First-principles data

Crystal & Space group & Case & Functional & Remark & ΔE_sub [eV] \\
\hline
HfMoN2 & P312 & Bi substituting for Mo (site 3 of 3), 1 out of 9 & DFT (r2SCAN) & - & 5.25 \\
NbVF6 & Fm-3m & Hf substituting for Nb, 1 in 4 & DFT (PBEsol) & not the ground state & -3.74 \\
Sr2Au3Sn4Ge & C222 & Cu substituting for Au (5-fold site), 1 out of 9 & DFT (r2SCAN) & - & 0.58 \\
L12-ordered Au3Cu & - & Pd substituting for Cu, 1 out of 8 & r²SCAN+rVV10 & - & -0.23 \\